Computed values

| Formula | Space group | Case | Method | Remark | Result |
|---|---|---|---|---|---|
| the reaction MoOCl3* → MoOCl2* + Cl* on Mo(110) precovered with 14.3 Al per nm² | - | 1.12 nm² cell | harmonic transition-state theory on optB88-vdW//rev-vdW-DF2 | the same calculation in rev-vdW-DF2 missed its lab check on clean surfaces' barriers; it may split as it lands; may be too fast, as any rise to the separated fragments isn't counted | log₁₀ of the forward rate constant kf (s⁻¹) at 200 °C 12.3; log₁₀ of the forward rate constant kf (s⁻¹) at 300 °C 12.5; log₁₀ of the forward rate constant kf (s⁻¹) at 400 °C 12.5 |
| CH4 on chlorinated α-Al2O3(0001) whose surface carries 5.1 terminal Cl and 5.1 bridging OH groups per square nanometre | - | adsorbed without dissociation, 0.73/nm² | ωB97M-V//r²SCAN+rVV10 | not checked against measurements | E_ads (negative for stable adsorption) -0.09 eV |
| As2Se3 with an amorphous structure | - | reaction As-As + HF → As-F + H-As of one molecule with one As-As bond, single As–As bond (2.57 Å) chosen for a low TS energy, attacked As with 2 Se and 1 As neighbours, leaving As with 2 Se and 1 As neighbours at angles of 93° and 104° to the bond | r²SCAN+rVV10 | not checked against measurements; a learned potential made the glass | initial-state energy (molecule next to the bond) referenced to the free gas and the bare glass -0.34 eV |
| substitutional nitrogen impurity (N_O) in an amorphous oxide of Ga and Zn in the atomic ratio 2:1 | - | O site, pre-defect bonds 1.83/1.84 Å to Ga and 2.02 Å to Zn, EF = EC, vs. ½N2 and ½O2 | DFT-r2SCAN | a learned potential made the glass; not checked against measurements, and a related check on crystals missed; a single hole may be bound too weakly; one site in one model | energy of formation for charge state 0 4.46 eV |
| CH3NC(CH3)NCH2 on the Al-terminated (10-11) surface of Ni2Al3 | - | - | RPBE//rev-vdW-DF2 | the same calculation in rev-vdW-DF2 missed its lab check | adsorption energy (negative values indicate binding) -2.93 eV; E_form (ref. CH4(g), NH3(g), H2(g)) 3.85 eV |
| cubic Sc2O3 | Ia-3 | N on O's site, net spin 1 μB at charge 0 and 0 μB at charge -1 | DFT-r2SCAN | such values missed their lab check | reorganization energy in charge state 0, from the optimized geometry of charge state -1 0.99 eV; Huang–Rhys factor on the q = 0 potential energy surface, starting from the q = -1 structure 18; effective phonon energy ħΩ in charge state 0, along the 0/-1 configuration coordinate 49 meV; reorganization energy in charge state -1, from the optimized geometry of charge state 0 1.08 eV; Huang–Rhys factor on the q = -1 potential energy surface, starting from the q = 0 structure 18; effective phonon energy ħΩ in charge state -1, along the 0/-1 configuration coordinate 54 meV |
| the reaction Si3H8* → SiH3SiH2* + SiH3* on Co/Si-terminated CoSi(100) precovered with 8.5 Cl per nm² | - | 1.17 nm² cell | optB88-vdW//rev-vdW-DF2 | the same calculation in rev-vdW-DF2 missed its lab check on clean surfaces' barriers; the surface itself rearranges; the layer rearranges into a higher form than its reference, and a lower one may exist; no saddle, and the path may rise further | proposed-path peak energy vs. separately adsorbed products 1.10 eV |
| amorphous In-Ga oxide (In:Ga = 3:1) | - | In atom (bonded to 5 O at 2.04 to 2.20 Å), defect-free, quenched sample 6 | DFT-r2SCAN | such values missed their lab check, which had only other elements; a learned potential made the glass | ¹¹⁵In NMR quadrupolar coupling parameter C_Q 283 MHz; EFG asymmetry parameter η 0.80 |
| WZ Al0.67Sc0.33N(0001) between (0001)-oriented ruthenium plates with no voltage across them | - | 8 cation planes thick, ordered alloy with zigzag chains of the rarer cation, hcp Ru strained to fit the film, abrupt single-domain model, with 2/3 N added for each outermost cation at its top interface | RPBE on r²SCAN+rVV10 geometries | not checked against measurements | ΔΦBn (mean of top and bottom interfaces, up minus down polarization) -0.22 eV; net energy change on reversing the polarization from down to up -1.84 J/m^2 |
| AlN (10-10) facet with one Al–NH2 bond per top Al and one N–H bond per top N | - | reaction N-AlMeCl* + H → N-AlCl* + CH4 (ligand's removal by a hydrogen atom; following N-H* + AlMe2Cl → N-AlMeCl* + CH4; the grafted Al is bonded to one N and one NH2 of the surface), 0.93 nm² supercell | r²SCAN+rVV10 | charges from the smooth valence density | QTAIM charge on the reacting Al atom at the transition state 2.23 e; QTAIM charge on the reacting C atom at the transition state -0.54 e; QTAIM charge on the reacting H atom at the transition state -0.12 e |
| B-niobium pentoxide | C2/c, #15 | Er_Nb | r²SCAN with HSE06 band edges | the host's gap is unsure; the carriers probably lie mostly on the host's atoms; 4f levels left out | (0/2-) charge transition level above the VBM 1.44 eV; (0/2-) charge transition level below the CBM 2.62 eV |
| amorphous SiO2 with 4.1 × 10¹⁴ OH groups/cm² | - | reaction O-H* + Si3H8 → O-SiH2(SiH3)* + SiH4 (first ligand exchange), 1.45 nm² supercell | HSE06-D3(BJ)//r²SCAN+rVV10 with a CCSD(T) cluster correction | not checked against measurements; one patch of a glass that a learned potential made | reactant adsorption energy (negative if bound) -0.83 eV; ΔE_rxn (separated reactants → separated products) -1.34 eV; reaction energy ΔEr before product desorption, referenced to the separated reactants -1.51 eV; volatile by-product desorption energy 0.16 eV |
| clean Co(0001) | - | ordered monolayer of the phosphonic acid C12H11O3P (R-PO(OH)2 → RPO3H* + ½ H2, R = biphenyl-4-yl) | r²SCAN+rVV10 on rev-vdW-DF2 geometries | this kind of calculation missed its lab check | most favourable monolayer density in terms of energy per molecule (of 3.17, 3.81 and 4.76) 3.17 molecules/nm² |
| the reaction SiH2I2* → SiHI2* + H* on Si-terminated tetragonal MoSi2(112) precovered with 5.6 I per nm² | - | 1.24 nm² cell | harmonic transition-state theory on optB88-vdW//rev-vdW-DF2 | the same calculation in rev-vdW-DF2 missed its lab check on clean surfaces' barriers; the surface itself rearranges; the layer rearranges into a higher form than its reference, and a lower one may exist; the barrier may be far too high, as the path may not begin at the reactant's lowest pose; the search may have missed a lower arrangement of the layer | common logarithm of the rate constant of the back reaction in s⁻¹ per site, at 300 °C and unit coverages 2.6 |
| an extra Ca atom in borosilicate glass with four B to 15 Si | - | charge +2, mean over cells | DFT-r2SCAN | the glass is a bond-switching model | Bader charge on the calcium (Ca) atom at the migration transition state 1.74 e; net spin moment at the transition state of migration 0.0 Bohr magnetons; minimum Ca–neighbour separation at the saddle point of the migration path 2.33 angstrom; host strain energy at the saddle point of the hop 1.68 eV |
| ordered Mg0.75Cd0.25Te | P-43m, #215 | Ir_Cd, ordered phase of the alloy | DFT-HSE06 | - | closest iridium–tellurium distance, charge state +2 2.55 angstrom; displacement of Ir from the lattice site in charge state +2 0.10 angstrom |
| PtSSe (Se-Pt-S from the top) on PtS2 in the AbC BcA stacking | - | bottom-up stacking notation, uppercase anions, strained into a commensurate 1×1 cell | r²SCAN+rVV10 | not checked against measurements | energy of the top of the valence band measured from the vacuum level on the upper side, at 0.25 of the distance from Γ to K -5.446 eV; contribution of layer 1 from the bottom to the valence band maximum 42 %; contribution of layer 2 from the bottom to the valence band maximum 58 %; E_CBM(0.73 Γ→K) − E_vac (top side) -4.256 eV; CBM weight on layer 1 from the bottom 23 %; CBM weight on layer 2 from the bottom 77 % |
| monoclinic zirconia | - | S_O, charge +1, spin 1/2, on the O site with 3 Zr at a mean 2.09 Å, about C1 symmetry, nucleus: O with 3 Zr at 2.07 to 2.25 Å and 1 S at 2.34 Å, 2.34 Å from the atom with the most spin | r²SCAN on HSE06 geometries | this charge is never the stable one; in a test radical the isotropic part was over 25% off the all-electron value | isotropic hyperfine interaction with the oxygen-17 nucleus -65.0 MHz; axial component of the ¹⁷O hyperfine tensor, (A∥ − A_iso)/2 -44.4 MHz |
| β-Ga2O3 | C2/m | Be on Ga's site next to Li on Ga's site, charge -2, spin 1/2, on the Ga site with 4 O at a mean 1.84 Å and the Ga site with 6 O at a mean 2.00 Å, about C1 symmetry, nucleus: Ga with 4 O at 1.81 to 1.86 Å, 3.37 Å from the atom with the most spin | DFT-HSE06 | the isotropic part lacks core polarization | ⁶⁹Ga isotropic hyperfine coupling -6.60 MHz; anisotropic part (A∥ − a_iso)/2 of the ⁶⁹Ga hyperfine interaction 0.45 MHz |
| substitutional chlorine impurity (Cl_O) in an amorphous oxide of In and Zn in the atomic ratio 1:2 | - | at an O site with original Zn–O bonds of 1.96 and 2.03 Å and In–O bonds of 2.06 and 2.46 Å | DFT-r2SCAN | a learned potential made the glass; not checked against measurements; one site in one model; includes a lasting rearrangement of the glass | V_O filling energy per ½Cl2 (charge 0 vacant, +1 occupied, εF at the CBM, negative if energy is released) -2.01 eV |
| reaction SiF2(CH3)(N(CH3)2) + HF → SiF3N(CH3)2 + CH4 in the gas phase | - | - | r²SCAN-D4//ωB97X-D3(BJ) | - | 298 K reaction enthalpy -149.8 kJ mol⁻¹ |
| Si(001)-2×1 with all other surface sites capped by H | - | band of the antisymmetric deformation of SiH3 bonded to C (2 modes per cell) at the reacting site after the step Si2H6(g) → SiH3* + SiH3* (at the two atoms of one dimer (bare Si and bare C)), cell area 2.4 nm² | r²SCAN+rVV10 | the product may have lower forms | ω_harm (lowest mode of the band) 940 cm^-1; highest harmonic frequency in the band 951 cm^-1; harmonic IR band position for out-of-plane polarization 951 cm^-1; harmonic frequency for in-plane polarization 940 cm^-1 |
| SiH2Cl2 adsorbed on bare monoclinic WO3(001) | - | coverage 0.92 per nm², intact | rev-vdW-DF2//r²SCAN+rVV10 | not checked against measurements; at best metastable, as a reacted form is lower in r2SCAN+rVV10 | E_ads (negative for stable adsorption) -0.49 eV |
| amorphous In-Ga-Zn oxide (In:Ga:Zn = 4:1:1) | - | O atom (neighbours In at 2.12 Å (which has 6 O), In at 2.14 Å (5 O), In at 2.17 Å (6 O), In at 2.29 Å (6 O)), defect-free, quenched sample 5 | LAK ΔSCF on r²SCAN geometries | not checked against measurements; a learned potential made the glass | O 1s XPS binding energy shift vs. the mean over O atoms in the defect-free film 0.13 eV |